- WMo2 intermetallic (Cmcm, #63): r2SCAN plasma frequency 7.79 eV, rms Fermi velocity 8.68 ×10⁵ m/s, resistivity times mean free path 7.43 ×10⁻¹⁶ Ω m², lowest plasma frequency 7.66 eV, highest plasma frequency 7.97 eV, resistivity times mean free path along best axis 6.83 ×10⁻¹⁶ Ω m²
- Mg2PdPt intermetallic (Cmmm, #65): r2SCAN plasma frequency 6.86 eV, rms Fermi velocity 11.8 ×10⁵ m/s, resistivity times mean free path 12.8 ×10⁻¹⁶ Ω m², lowest plasma frequency 6.24 eV, highest plasma frequency 7.94 eV, resistivity times mean free path along best axis 9.29 ×10⁻¹⁶ Ω m²
- V3Mo3Ge2 (vanadium molybdenum germanide) (R32, #155): r2SCAN plasma frequency 3.01 eV, rms Fermi velocity 3.49 ×10⁵ m/s, resistivity times mean free path 19.6 ×10⁻¹⁶ Ω m², lowest plasma frequency 2.97 eV, highest plasma frequency 3.07 eV, resistivity times mean free path along best axis 19.0 ×10⁻¹⁶ Ω m²
- Ba2Pt6GaSb (barium platinum gallium antimonide) (C2/m, #12): r2SCAN plasma frequency 3.29 eV, rms Fermi velocity 5.64 ×10⁵ m/s, resistivity times mean free path 27.1 ×10⁻¹⁶ Ω m², lowest plasma frequency 2.10 eV, highest plasma frequency 3.89 eV, resistivity times mean free path along best axis 20.1 ×10⁻¹⁶ Ω m²
- VWAl intermetallic (Cmcm, #63): r2SCAN plasma frequency 4.26 eV, rms Fermi velocity 5.24 ×10⁵ m/s, resistivity times mean free path 14.9 ×10⁻¹⁶ Ω m², lowest plasma frequency 3.81 eV, highest plasma frequency 4.57 eV, resistivity times mean free path along best axis 12.8 ×10⁻¹⁶ Ω m²
- Sr2Pt2Au intermetallic (C2/c, #15): r2SCAN plasma frequency 3.11 eV, rms Fermi velocity 5.78 ×10⁵ m/s, resistivity times mean free path 31.0 ×10⁻¹⁶ Ω m², lowest plasma frequency 2.59 eV, highest plasma frequency 3.71 eV, resistivity times mean free path along best axis 23.8 ×10⁻¹⁶ Ω m²
- Sr2CaMg5 intermetallic (I4/mmm, #139): r2SCAN plasma frequency 4.30 eV, rms Fermi velocity 5.38 ×10⁵ m/s, resistivity times mean free path 15.3 ×10⁻¹⁶ Ω m², lowest plasma frequency 4.10 eV, highest plasma frequency 4.40 eV, resistivity times mean free path along best axis 15.3 ×10⁻¹⁶ Ω m²
- Ba2SrGa2 intermetallic (Immm, #71): r2SCAN plasma frequency 2.26 eV, rms Fermi velocity 3.64 ×10⁵ m/s, resistivity times mean free path 36.8 ×10⁻¹⁶ Ω m², lowest plasma frequency 2.16 eV, highest plasma frequency 2.31 eV, resistivity times mean free path along best axis 34.9 ×10⁻¹⁶ Ω m²
- NaCl-type YbSe: r2SCAN+rVV10 plasma frequency 1.29 eV, rms Fermi velocity 1.92 ×10⁵ m/s, resistivity times mean free path 73.0 ×10⁻¹⁶ Ω m²
- NbCoPt2 intermetallic (Pmmn, #59): r2SCAN plasma frequency 3.07 eV, rms Fermi velocity 3.50 ×10⁵ m/s, resistivity times mean free path 19.6 ×10⁻¹⁶ Ω m², lowest plasma frequency 2.60 eV, highest plasma frequency 3.30 eV, resistivity times mean free path along best axis 17.6 ×10⁻¹⁶ Ω m²
- Ag5Zn2Al5 (C2/m): r2SCAN plasma frequency 5.81 eV, rms Fermi velocity 8.54 ×10⁵ m/s, resistivity times mean free path 13.5 ×10⁻¹⁶ Ω m², lowest plasma frequency 5.09 eV, highest plasma frequency 6.57 eV, resistivity times mean free path along best axis 11.4 ×10⁻¹⁶ Ω m²
- Tm3Al2 intermetallic (P42/mnm, #136): r2SCAN plasma frequency 1.26 eV, rms Fermi velocity 1.57 ×10⁵ m/s, resistivity times mean free path 53.5 ×10⁻¹⁶ Ω m², lowest plasma frequency 1.25 eV, highest plasma frequency 1.26 eV, resistivity times mean free path along best axis 53.0 ×10⁻¹⁶ Ω m²
- Mn2Pd5As (manganese palladium arsenide) (Pbam, #55): r2SCAN plasma frequency 3.17 eV, rms Fermi velocity 3.79 ×10⁵ m/s, resistivity times mean free path 20.1 ×10⁻¹⁶ Ω m², lowest plasma frequency 2.69 eV, highest plasma frequency 3.52 eV, resistivity times mean free path along best axis 16.5 ×10⁻¹⁶ Ω m²
- Ca3ZrNb2N6 (calcium zirconium niobium nitride) (C2/m, #12): r2SCAN plasma frequency 4.03 eV, rms Fermi velocity 5.06 ×10⁵ m/s, resistivity times mean free path 15.9 ×10⁻¹⁶ Ω m², lowest plasma frequency 3.37 eV, highest plasma frequency 4.40 eV, resistivity times mean free path along best axis 13.5 ×10⁻¹⁶ Ω m²
- C14 PrMn2 (P63/mmc): r2SCAN plasma frequency 1.80 eV, rms Fermi velocity 2.11 ×10⁵ m/s, resistivity times mean free path 34.1 ×10⁻¹⁶ Ω m², lowest plasma frequency 1.59 eV, highest plasma frequency 1.89 eV, resistivity times mean free path along best axis 31.1 ×10⁻¹⁶ Ω m²
- RbCr4TiSe8 (rubidium chromium titanium selenide) (C2/m, #12): r2SCAN plasma frequency 0.30 eV, rms Fermi velocity 1.01 ×10⁵ m/s, resistivity times mean free path 622 ×10⁻¹⁶ Ω m², lowest plasma frequency 0.23 eV, highest plasma frequency 0.36 eV, resistivity times mean free path along best axis 487 ×10⁻¹⁶ Ω m²